Calculated properties

DFT-r2SCAN run on tetragonal V5Ge3 (I4/mcm) finished: spectral width of the hyperbolic region = 0.00 eV, chroma √(a*² + b*²) = 3, CIE 1976 lightness (L*) = 78, a* = 3, colour coordinate b* = 2, lowest plasma energy E_p over electric-field directions = 1.09 eV
DFT-r2SCAN run on orthorhombic TiRu3O8 (Immm) finished: spectral width of the hyperbolic region = 0.00 eV, chroma √(a*² + b*²) = 2, CIE 1976 lightness (L*) = 60, a* = 0.00, colour coordinate b* = -2, lowest plasma energy E_p over electric-field directions = 1.38 eV